First-principles data

1. GaP(001)-(2×2), H-covered, neutral Te atom on P's site, 1 H atom per dimer, A_cell = 1.18 nm²: r²SCAN+rVV10 (remark: this method missed its lab check; the dopant has lost some of that site's bonds) segregation energy from the ninth atomic layer to the top atomic layer (a threefold site next to one anion) (negative if favourable) -1.72 eV